Calculated properties

## surface of H3C–Si–O–Si(NH)–Br dimers (strain ε = −1%)
PBE results
strain and steric energy penalty: 1.21 eV per dimer

## F-terminated Si–Si(O)(O) dimer under −0.5% strain
PBE results
strain and steric energy penalty: 0.91 eV per dimer
ionisation energy: 6.25 eV

## CH2-bridged silicon dimer with HO (left) and F (right) terminations at +0.5% strain
PBE results
strain and steric energy penalty: 0.02 eV per dimer

## +0.5% strained surface of H3C–Si–O–Si(O)(O)–NH2 dimers
PBE results
strain and steric energy penalty: 0.50 eV per dimer
ionisation energy: 3.89 eV

## surface of H–Si–CH2–Si–F dimers strained by +1%
PBE results
strain and steric energy penalty: 0.09 eV per dimer
ionisation energy: 4.71 eV

## Si(O)–O–Si(NH) dimer terminated by H3C on the left and OH on the right
PBE results
strain and steric energy penalty: 1.27 eV per dimer
ionisation energy: 4.91 eV

## HS–Si(O)–Si–OH dimers
PBE results
strain and steric energy penalty: 0.90 eV per dimer
ionisation energy: 4.86 eV

## surface with F-Si-O-Si(O)-OH dimer units
PBE results
strain and steric energy penalty: 0.31 eV per dimer

## +0.5%-strained HO–Si(NH)(O)–O–Si–SH dimer surface
PBE results
strain and steric energy penalty: 0.88 eV per dimer

## NC–Si–Si–Cl dimers at +1% strain
PBE results
strain and steric energy penalty: 0.22 eV per dimer
ionisation energy: 7.08 eV

## surface of H3CO–Si–Si(CH2)–CH3 dimers at a strain of +1%
PBE results
strain and steric energy penalty: 1.46 eV per dimer
ionisation energy: 3.59 eV

## Cl–Si–Si(O)–Cl dimers
PBE results
strain and steric energy penalty: 1.06 eV per dimer
ionisation energy: 5.71 eV

## NH-bridged silicon dimer with H3C (left) and H (right) terminations at +1.5% strain
PBE results
strain and steric energy penalty: 0.26 eV per dimer
ionisation energy: 3.54 eV

## surface with H2N–Si(CH2)–Si–H dimers under +1.5% strain
PBE results
strain and steric energy penalty: 1.07 eV per dimer

## Si(NH)–O–Si dimer capped with NC on the left and H on the right (+1.5% strain)
PBE results
strain and steric energy penalty: 0.98 eV per dimer
ionisation energy: 6.69 eV